DFT results

cubic TiW3 (Fm-3m)
functional: r²SCAN
net magnetization: 0.00 Bohr magnetons per atom